Calculations on one CO molecule interacting with a free-standing graphene sheet with a naphthalene-shaped ten-atom vacancy whose 8 edge atoms are each bonded to one H atom with HSE06-D3(BJ) on r2SCAN+rVV10 geometries (remark: r2SCAN+rVV10 missed its lab check on the few such cases measured; partly strain, at r2SCAN+rVV10's lattice constant) yield a permeation transition-state energy relative to the gas phase of 0.318 eV and a ΔE‡ for passage through the sheet from the physisorption well of 0.47 eV.

Calculations on one NO molecule on free-standing monolayer h-BN with a triangular nine-atom hole (six B and three N) whose 9 rim atoms each carry one H with HSE06-D3(BJ) on r2SCAN+rVV10 geometries (remark: r2SCAN+rVV10 missed its lab check on the few such cases measured; partly strain, at r2SCAN+rVV10's lattice constant) yield a permeation transition-state energy relative to the gas phase of 0.006 eV and a barrier to pass through the sheet from its deepest physisorption well of 0.181 eV.